DFT results

PET-MAD-S 1.6 (machine-learned potential) predicts that SrS₃ in P4̄2₁m (remark: without LO-TO splitting) has a highest Γ-point phonon frequency of 461 cm^-1.
EAM (force field) gives the (001) surface of Ta5Mo2 in I4/mmm (11.4 Å film) a γ_surf of 2.3 J/m².
HSE06 gives an In₂Te₃(101̄1) slab in R3̄c (9.2 Å thick) (remark: doubtful: this k-mesh is coarse for a metal) an ionisation energy of 5.8 eV.
v2-sregTM gives Hf₄PdGa in P4/mcc an electronic DOS in a window of about ±0.4 eV centered on the Fermi energy of 1.034 states/eV per atom.
v2-sregTM gives CaCo₂SiGe in I4mm an electronic DOS in a window of about ±0.4 eV centered on the Fermi energy of 0.479 states/eV per atom.
N12-SX predicts that a slab cut parallel to the (112̄0) plane of Ba₂AuCu (slab thickness of about 9 Å) has a calculated bandgap energy of 0.0 eV.
LDA gives P substituting for Se (site 2 of 5) in Hf4S3Se5 in Pm (1 in 10) a calculated occupied-unoccupied gap of 0.000 eV.
optPBE-vdW predicts that a neutral Te self-interstitial (Teᵢ) in La₈GeTe₄S₃ in R3̄m (32-atom supercell, referenced to the pure elements) (remark: doubtful: it includes the strain energy of another functional's geometry) has an E_f of 1.4 eV.
HSE06 predicts that the (100) surface of TaNbSn in I4mm (12.3 Å film) (remark: doubtful: it includes the strain energy of another functional's geometry) has a γ_surf of 2.3 J/m².
optB88-vdW predicts that the (100) surface of Sr2MnO3F in P4/nmm (7.6 Å film) (remark: not the ground state) has a conduction band minimum below the vacuum level of 3.3 eV.
HSE06 gives BaSrBiAt in R3m a unit-cell parameter a of 5.058 Å, a c-axis lattice parameter of 24.82 Å, a crystal density of 5.833 g/cm^3, an average nearest-neighbour interatomic distance of 3.468 Å and a min. internuclear distance of 3.342 Å.
GGA-PBEsol gives Ti₃FeN in Cmcm an electronic DOS in a window of about ±0.2 eV centered on the Fermi energy of 0.781 states/eV per atom, a G_H of 103.6 GPa, a VRH Young's modulus of 266.0 GPa, a Poisson's ratio (Voigt–Reuss–Hill average) of 0.284, a polycrystalline P-wave velocity of 7.704 km s⁻¹ and a transverse wave speed c_T in a polycrystalline solid of 4.234 km s⁻¹.
vdW-DF-cx predicts that the (100) surface of Nb2W2Mo3 in C2/m (14.9 Å film) has an electronic DOS in a window of about ±0.2 eV centered on the Fermi energy of 0.715 states/eV per atom.
TM gives a Ta₄Pt(100) slab in I4/m (3.5 Å thick) an electronic DOS in a window of about ±0.2 eV centered on the Fermi energy of 0.864 states/eV per atom.
HSE06 gives a BaCa₂Sn(001) slab in Cmcm (18.0 Å thick) a calculated bandgap energy of 0.0 eV.
r²SCAN predicts that a C substitutional on P (C_P) in Ti₂PBi in P6₃/mmc (1 out of 8) has a unit-cell parameter a of 3.633 Å, a c-axis lattice parameter of 12.94 Å, an average distance from the dopant site to its 6 nearest neighbors of 2.187 Å and a ΔV_atom/V_atom of -1.676 %.
r2SCAN+D3(BJ) predicts that a neutral vacant H site (Va_H) (site 1 of 2) in LiH₃O₂ in C2/m (48-atom supercell, referenced to the pure elements) has an E_f of 3.1 eV.
HSE12s predicts that an AuAg₄(101̄1) slab in R3̄m (9.9 Å thick) has a calculated bandgap energy of 0.0 eV.
LDA predicts that a neutral vacant Zr site (Va_Zr) in Mg₃Zr in P4/mmm (zirconium-rich, 48 atoms/cell) (remark: doubtful: it includes the strain energy of another functional's geometry) has an E_f of 2.0 eV.
GGA-PBEsol predicts that a neutral Mg-on-Sc antisite defect (Mg_Sc) in MgScPd₄Sn₂ in R3̄m (32-atom supercell) has an electronic DOS in a window of about ±0.4 eV centered on the Fermi energy of 0.406 states/eV per atom.
r²SCAN predicts that Y3AgZn2 in P4/mmm has an electronic DOS in a window of about ±0.2 eV centered on the Fermi energy of 0.776 states/eV per atom.
r²SCAN predicts that a neutral Li interstitial in Y6CoI10 in P-1 (34-atom cell) has a maximum displacement of a host atom from its unrelaxed position of 0.121 Å.
MACE-MPA-0 (machine-learned potential) gives a Zn substitutional on Pb (Zn_Pb) (site 2 of 2) in Pb₃O₄ in Pbam (1 out of 12) a substitution energy E_sub of 0.1 eV.
GGA-PBEsol gives Al₅As₃Sb₂ in R3m (remark: without LO-TO splitting) a highest Γ-point phonon frequency of 371 cm^-1.